Computed values

PBE0-D3(BJ)//ωB97X-D3(BJ) predicts that the product complex of the gas-phase protolysis Mo(CH2CHCH2)Cp(CO)2 + HCl → MoCpCl(CO)2 + CH3CHCH2 (singlet state) (remark: not checked against measurements) has an enthalpy relative to the separated reactants at 298 K of -71.4 kJ/mol.
PW6B95-D3(BJ)//ωB97X-D3(BJ) gives the reactant-complex minimum on the gas-phase potential energy surface for the oxidative addition Ru(CH2CHCHCH2)(CO)2 + NH3 → RuH(CH2CHCHCH2)(NH2)(CO)2 (singlet state) (remark: not checked against measurements) an enthalpy relative to the separated reactants at 298 K of -91.4 kJ/mol.
ωB97M-V//ωB97X-D3(BJ) gives an intermediate of the gas-phase addition OsO4 + BH3 → OsH(O)3(BH2O) (singlet, with both the old and the new bonds) (remark: not checked against measurements) an enthalpy relative to the separated reactants at 298 K of -29.5 kJ/mol.
r2SCAN-D4//ωB97X-D3(BJ) gives the product-complex minimum on the gas-phase potential energy surface for the protolysis Co(CH2CHCH2)(CO)3 + HCl → CoCl(CO)3 + CH3CHCH2 (singlet state) (remark: not checked against measurements) an enthalpy relative to the separated reactants at 298 K of -53.3 kJ/mol.
ωB97M-V//ωB97X-D3(BJ) gives the product complex for the gas-phase silylation reaction WOF4 + Si2H6 → WO(SiH3)F3 + SiH3F (singlet state) (remark: not checked against measurements) an enthalpy relative to the separated reactants at 298 K of -32.8 kJ/mol.
PW6B95-D3(BJ)//ωB97X-D3(BJ) predicts that the reactant complex of the gas-phase abstraction TiF4 + SiH3 → TiF3 + SiH3F (doublet) (remark: not checked against measurements) has an enthalpy relative to the separated reactants at 298 K of -9.6 kJ/mol.
ωB97M-V//ωB97X-D3(BJ) predicts that the product complex of the gas-phase reaction Hf(CH3O)(MeCp)2(CH3) + cyclo[NHSiH2NHSiH2] → Hf(cyclo[NSiH2NHSiH2])(MeCp)2(CH3) + CH3OH (singlet; second reactant: a molecular model of a silazane ring of two Si; surface modeled: silicon nitride) (remark: not checked against measurements; a structure keeps a stray imaginary mode) has an enthalpy relative to the separated reactants at 298 K of -0.1 kJ/mol.
ωB97M-V//ωB97X-D3(BJ) predicts that the product complex of the gas-phase ligand exchange MoOF4 + SiH3N(CH3)2 → MoO(N(CH3)2)F3 + SiH3F (singlet state) (remark: not checked against measurements) has an enthalpy relative to the separated reactants at 298 K of -100.8 kJ/mol.
PW6B95-D3(BJ)//ωB97X-D3(BJ) predicts that the reactant complex of the gas-phase abstraction MoHCp(CO)3 + OH → MoCp(CO)3 + H2O (doublet) (remark: not checked against measurements) has an enthalpy relative to the separated reactants at 298 K of -51.2 kJ/mol.
PW6B95-D3(BJ)//ωB97X-D3(BJ) gives the pre-reaction complex of the gas-phase silylation CuI + SiH4 → Cu(SiH3) + HI (singlet state) (remark: not checked against measurements) an enthalpy relative to the separated reactants at 298 K of -74.5 kJ/mol.
ωB97M-V//ωB97X-D3(BJ) predicts that the pre-reaction complex of the gas-phase ligand exchange MoOF4 + Al(CH3)3 → MoO(CH3)F3 + Al(CH3)2F (singlet state) (remark: not checked against measurements) has an enthalpy relative to the separated reactants at 298 K of -26.2 kJ/mol.
PBE0-D3(BJ)//ωB97X-D3(BJ) gives the reactant complex of the gas-phase oxidative addition Ru(C2H5)Cp(CO) + HCl → RuH(C2H5)CpCl(CO) (singlet state) (remark: not checked against measurements) an enthalpy relative to the separated reactants at 298 K of -30.7 kJ/mol.
r2SCAN-D4//ωB97X-D3(BJ) gives the reactant complex of the gas-phase oxygen transfer Ir(EtCp) + N2O → IrO(EtCp) + N2 (S = 1) (remark: not checked against measurements; strong spin-orbit coupling is left out) an enthalpy relative to the separated reactants at 298 K of -160.6 kJ/mol.
r2SCAN-D4//ωB97X-D3(BJ) gives the reactant complex of the gas-phase ligand exchange IrF6 + Al(C2H5)3 → Ir(C2H5)F5 + Al(C2H5)2F (quartet) (remark: not checked against measurements; strong spin-orbit coupling is left out) an enthalpy relative to the separated reactants at 298 K of -240.2 kJ/mol.
ωB97M-V//ωB97X-D3(BJ) predicts that an intermediate of the gas-phase ligand exchange Ni(CH2CHCH2)Cp + BH3 → NiHCp + BH2CH2CHCH2 (singlet state, after bond formation but before bond cleavage) (remark: not checked against measurements) has an enthalpy relative to the separated reactants at 298 K of -82.9 kJ/mol.
PBE0-D3(BJ)//ωB97X-D3(BJ) predicts that the reactant complex of the gas-phase abstraction Ru(cymene)(tmm) + CH3 → Ru(cyclo[C(C(CH3)2)CHCHC(CH3)CHCH])(tmm) + CH4 (doublet; cymene: p-cymene, tmm: trimethylenemethane) (remark: not checked against measurements) has an enthalpy relative to the separated reactants at 298 K of -4.4 kJ/mol.